BeLiVO4 (space group I-4); r2SCAN; cell volume per atom: 11.0 Å3/atom
ZrS2 (space group P63mc), +3% uniaxial strain along [11-20]; r2SCAN+D3(BJ); total energy per atom referenced to zero strain: 8.108 meV per atom; stress along the uniaxial loading direction (positive for tension): 3.691 GPa